Computed values

monoclinic GdO2 (C2/m), (11-1) face, O-terminated, with O and Gd beneath, from the bulk band edges; HSE06 hybrid DFT; E_vac − E_CBM 1.06 eV